Calculated properties

Formula, Space group, System, Theory, E_form [eV]
YScAlN3, "P3m1, no. 156", "Va(Y) (q = 0) (site 2 of 2), 48-atom cell, from the pure elements", r2SCAN, 8.44